Nb$_2$MnFe (space group P4/mmm, No. 123) | MACE-MPA-0 (machine-learned potential) (remark: without LO-TO splitting) | highest optical phonon frequency at Γ 256 1/cm
CdCoO$_2$ (space group Pmc2$_1$, No. 26), FM ordering | DFT (PBEsol) | magnetic moment 0.77 μB/atom
hexagonal close-packed aluminum | DFT (LDA) | density of states N(E) averaged over approximately E$_F$ ± 0.2 eV 0.405 states/eV per atom | mean carrier speed at the Fermi energy 15.11 10⁵ m/s | G$_{VRH}$ 21.76 GPa | E$_{Hill}$ 59.89 GPa | C$_{11}$ 122.7 GPa | C$_{12}$ 63.52 GPa [experiment: Al (Fm-3m): shear modulus 25 GPa (approximate); Al (fcc, Fm-3m): Young's modulus 70 GPa]
MoSeTe (space group P-3m1, No. 164) | HSE06@PBE | calculated electronic band gap 0.93 eV
Ge5Si7 (space group Cm) | DFT (PBEsol) | formation enthalpy 0.01 eV atom⁻¹
rock-salt lead sulphide, under uniaxial strain of +2.4% in the [111] direction | GW (G0W0@PBE) | calculated direct gap E$_g$,dir 0.821 eV [experiment: unstrained PbS (rocksalt, Fm-3m): smallest direct gap 0.41 eV (300 K, direct)]
Au$_4$Cu (space group R-3m, No. 166) | DFT (PBE) | density ρ 16.72 g/cm³ | average distance from each atom to its closest neighbor 2.775 Å | lattice parameter a 2.892 Å | unit-cell parameter c 35.02 Å | average distance from the Cu site to its 12 nearest neighbors 2.795 Å
ordered MgS$_{0.5}$Se$_{0.5}$ (space group P3m1, No. 156) | HSE03 | calculated direct gap E$_g$,dir 3.541 eV
Ge$_2$Ga$_2$O$_5$ (space group P-3m1, No. 164) | hybrid DFT (HSE06) | calculated direct gap E$_g$,dir 1.841 eV
InGaNAs (space group R3m, No. 160) | PET-OMat-S (machine-learned potential) | lowest optical-branch frequency at the BZ center (negative for an imaginary mode) 54.61 1/cm
ScAlN2 (space group P4/mmm), +2% biaxial strain in the (001) plane | DFT (PBE) | strain energy 9.650 meV atom⁻¹ | average in-plane normal stress (+ tensile, − compressive) 7.377 GPa
Pd$_3$NiGe$_2$Si$_2$ (space group Pm, No. 6) | MACE-MPA-0 (machine-learned potential) (remark: without LO-TO splitting) | highest optical phonon frequency at Γ 338 1/cm
zinc-blende niobium mononitride | DFT (PBEsol) | density of states N(E) averaged over approximately E$_F$ ± 0.2 eV 0.702 states/eV per atom | mean carrier speed at the Fermi energy 3.728 10⁵ m/s | E − E(P63/mmc, form 1) 311.2 meV atom⁻¹
FePd$_3$ (space group P4/mmm, No. 123), in the unit cell of FeCo$_3$ | DFT (PBEsol) (remark: doubtful) | density of states N(E) averaged over approximately E$_F$ ± 0.2 eV 0.969 states/eV per atom
ordered Zr$_{0.25}$Ti$_{0.75}$N (space group R-3m, No. 166), biaxially strained by +1.6% in the (0001) plane, cell otherwise fixed | DFT (PBEsol) | average distance from each atom to its closest neighbor 2.159 Å | shortest Zr–X distance (X in the first shell) 2.254 Å | distance from Zr to its farthest first-shell neighbor 2.254 Å
TiWN$_2$ (space group Pmm2, No. 25) | BLYP | formation enthalpy -0.94 eV atom⁻¹